Calculations on HCOOH* → HCO* + OH* on (CH₃)₃CN-precovered Mo(110) (2.9 (CH₃)₃CN/nm²) (slab cell with a surface area of 1.75 nm²) with rev-vdW-DF2 (remark: this method missed its lab check on clean surfaces' barriers; any barrier to entering the layer is left out) yield an energy of the activated complex relative to the reactant in the gas phase of -0.95 eV.
Calculations on an O atom (of a hydroxyl; neighbours Zn at 2.14 Å (which has 5 O), In at 2.17 Å (6 O), In at 2.22 Å (6 O); H at 0.980 Å; 0.98 Å from the defect) at interstitial H (charge +1; as a hydroxyl; nearest metals In at 2.6 Å, In at 2.6 Å, Zn at 2.7 Å, Zn at 2.8 Å and Zn at 3.0 Å) in amorphous indium-zinc oxide (2:1 In:Zn) with LAK with a full core hole on r²SCAN geometries (remark: such values missed their lab check; a learned potential made the glass; includes a lasting rearrangement of the glass) yield an O K-edge NEXAFS onset shift referenced to the same atom without the defect of 2.10 eV and an O K-edge absorption centroid shift relative to the same atom without the defect of 0.90 eV.
Calculations on a Zn atom (neighbours O at 1.98, 2.00 and 2.03 Å; H at 1.59 Å; nearest metal Zn at 2.92 Å; 1.59 Å from the defect) at an O vacancy holding one H (charge -1; as H on metal; the missing O was bonded to 1 In and 3 Zn; nearest metals In at 1.7 Å, Zn at 1.9 Å, Zn at 2.0 Å, Zn at 2.2 Å and Zn at 3.1 Å) in amorphous In-Zn oxide (In:Zn = 1:3) with r2SCAN (remark: not checked against measurements; a learned potential made the glass; it may ionize in a larger cell; metals trap two of the electrons, and in HSE06 such forms are almost never as stable as charge +1; without the cell's charged background, about 0.2 eV higher per unit of positive charge; with the core hole its sign may differ) yield an initial-state Zn 1s core-level binding energy shift relative to the Zn average in the defect-free film of 0.45 eV and an initial-state Zn 1s core-level binding energy shift relative to the same atom in the defect-free structure of 0.19 eV.
Calculations on interstitial Co in amorphous LaAlO₃ (charge state +1, EF at midgap, averaged over the lowest-energy site of each cell) with r2SCAN (remark: not checked against measurements; a learned potential made the glass) yield a heat of solution relative to bulk Co of 1.32 eV and a solution energy relative to a free cobalt atom of -3.31 eV.
Calculations on an unsupported 8-cation-layer ZrO₂ (112) slab cleaved from the tetragonal P42/nmc phase (reference cell for hkl: 3.6 × 3.6 × 5.2 Å, adsorbate loading per face: 3 H₂O per 37 Å²) with LDA on r²SCAN+rVV10 geometries (remark: the same calculation in r2SCAN+rVV10 missed its lab check; the bare film is only metastable; it may have no barrier to the lower form; only metastable) yield a reaction energy per H₂O taken up by the bare film (negative if exothermic) of -1.774 eV.
With DD-RSH-CAM, we obtain for O at an interstitial site in cubic Al₈SbAs₇ (F4̄3m) (atomically ordered alloy) (remark: this charge state isn't settled) a nearest-neighbour O–Al distance, charge state +2 of 1.81 Å.
Calculations on Al on Zr's site near the interface of amorphous ZrO2 on amorphous Al2O3 (2.7 Å into the amorphous ZrO2 from interface 1, at a site bonded to 8 O) with HSE06 (remark: one site in one model) yield a total spin moment in charge state -1 of 0.00 Bohr magnetons, a shortest bond length of the Al atom, to O, charge state -1 of 1.773 Å and an IAO charge on the aluminum atom (q = -1) of 1.23 e.
With r²SCAN with a full core hole, we obtain for an O atom (neighbours Ga at 2.02 Å (which has 4 O), In at 2.10 Å (5 O), Ga at 2.20 Å (5 O), In at 2.23 Å (5 O); 2.4 Å from the defect) at an O vacancy (charge 0; the missing O was bonded to 3 In and 1 Ga; nearest metals Ga at 1.8 Å, In at 2.0 Å, In at 2.0 Å, In at 2.8 Å and In at 3.6 Å) in amorphous indium-gallium oxide (1:2 In:Ga) (1 eV broadening, energies calibrated against the measured ZnO peak) (remark: not checked against measurements; a learned potential made the glass) a maximum cross-section σ_max of the 1st of 3 O K-edge absorption peaks of 1.23 Mb, a σ_peak (O K-edge, 2nd of 3 peaks) of 0.65 Mb and an O K-edge XAS peak height (absolute cross section, 3rd of 3 peaks) of 0.38 Mb.
Calculations on a Ni substitutional on Zn in zinc-blende ZnTe (most favourable atomic arrangement for each defect charge) with r2SCAN (remark: not checked against measurements) yield a lowest principal value of the elastic dipole tensor for q = -1, EF = E_VBM (positive = expansive) of -4.7 eV, a P2 (principal elastic dipole components ordered P1 ≤ P2 ≤ P3, positive = expansive), q = -1, EF = E_VBM of -2.3 eV and a P1 in the -1 charge state for EF = Ev (elastic dipole principal values ordered P1 ≥ P2 ≥ P3, positive for dilatation of the crystal) of -2.3 eV.
Calculations on the reaction BH3(g) → BH2* + H* (dissociative adsorption) at the two atoms of one dimer (bare Si and bare Si) on otherwise H-covered 3C-SiC(001)-2×1 (1.52 nm² cell) with transition-state theory on r²SCAN+rVV10 (remark: this method missed its lab check on barriers) yield a log10 of the rate constant in s⁻¹ from the adsorbed state at 1100 °C of 11.9, a log10 of the rate constant in s⁻¹ from the adsorbed state at 1350 °C of 12.0 and a log10 of the rate constant in s⁻¹ from the adsorbed state at 1600 °C of 12.1.
With PBEsol, we obtain for wurtzite-structure AlN containing 16.7 at.% beryllium and 16.7 at.% germanium relative to total cations (0 GPa, one Al₃₂Be₈Ge₈N₄₈ quasirandom supercell, lowest of the unconstrained ferroelectric switching paths found, 48 formula units) (remark: not checked against measurements) a switching barrier Eb of 87.6 meV per formula unit.
With r2SCAN, we obtain for Hf-site Si with added H close to the a-HfO₂/a-InGaZnO₄ interface (in the amorphous HfO₂, 2.6 Å away from interface 1) (remark: one site in one model; includes a wider rearrangement of the stack; its depth differs with its charge; not checked against measurements) a binding energy versus interstitial H 5.6 Å into amorphous HfO₂, positive if bound, EF at the center of the a-InGaZnO₄ band gap of 0.63 eV.
Calculations on interstitial B in zinc-blende AlP (F-43m) (charge +1, no free-carrier scattering) with r²SCAN + T-matrix and Boltzmann transport (remark: this method missed its lab check on dopants that give free carriers; the defect's scattering is probably a little low) yield a lattice thermal conductivity at 300 K for a defect concentration of 1 × 10¹⁷ cm⁻³ of 105 W/(m K), a lattice thermal conductivity at 300 K for a defect concentration of 1 × 10¹⁸ cm⁻³ of 103 W/(m K), a lattice thermal conductivity at 300 K for a defect concentration of 1 × 10¹⁹ cm⁻³ of 87.0 W/(m K), a κ_latt(300 K) at a defect concentration of 1×10²⁰ cm⁻³ of 47.3 W/(m K) and a phonon heat conductivity for 1 × 10²¹ defects per cubic centimeter at 300 K of 17.0 W/(m K).
Calculations on a Zn atom (bonded to 4 O; 2.64 Å from the defect) at an O vacancy (charge +2; the missing O was bonded to 2 In and 1 Zn; nearest metals In at 2.1 Å, Zn at 2.2 Å, In at 2.3 Å, Zn at 2.6 Å and Zn at 3.2 Å) in amorphous indium-zinc oxide (1:2 In:Zn) with r2SCAN (remark: such values missed their lab check; a learned potential made the glass) yield a ⁶⁷Zn C_Q of 27.9 MHz and an electric-field-gradient (EFG) asymmetry η of 0.64.
With transition-state theory on RPBE//r²SCAN+rVV10, we obtain for the etch step Br2(g) → Br (on a further Si) + Br (on a further Si), with the surface's Si-Si parted, and Si-H formed (the first reaction of Br2 near the Ge-Si back bond of (*Si)GeBr3) on (111) surface of silicon with every outermost atom terminated by a single hydrogen atom (A_cell = 1.15 nm²) (remark: r2SCAN+rVV10 missed its lab check on barriers; another bond may react more easily) a log₁₀[r(1 Torr, 25 °C)/s⁻¹] for reaction from the gas phase (r per free site) of -18.4, a log₁₀[r(1 Torr, 250 °C)/s⁻¹] for reaction from the gas phase (r per free site) of -9.7 and a log₁₀[r(1 Torr, 600 °C)/s⁻¹] for reaction from the gas phase (r per free site) of -5.0.
With DD-PBE0 on HSE06 geometries, we obtain for a Fe substitutional on Ga paired with Li at an interstitial site in wurtzite GaN (charge 0, spin 2, about Cs symmetry, nucleus: Ga with 4 N at 1.91 to 1.96 Å, 3.06 Å from the atom with the most spin, mean of 2 alike) (remark: the isotropic part lacks core polarization) a Fermi contact term for ⁶⁹Ga of 10.2 MHz and an axial hyperfine coupling constant b of ⁶⁹Ga (with A∥ = a + 2b) of 0.76 MHz.